Simulation summary

CoAsTe [P213], (001) surface, 8.9 Å film by DFT-r2SCAN => ionisation energy 4.9 eV
AlB2-type NbB2, Re_Nb center, 1 in 8 by MS0 => density of states within about 0.4 eV of the Fermi energy 0.334 states/eV per atom
PtSeTe [P21/m], (010) surface, 7.8 Å film by DFT-PBEsol => density of states within about 0.2 eV of the Fermi energy 0.613 states/eV per atom
CrCu7 [Fm-3m], Cr_Cu^{0} center (next to 12 Cu), 32-atom cell by DFT-r2SCAN => density of states within about 0.4 eV of the Fermi energy 0.354 states/eV per atom, spin polarization near E_F -5.99 %, cell spin magnetic moment 21.15 Bohr magnetons, highest spin moment of any atom 3.557 Bohr magnetons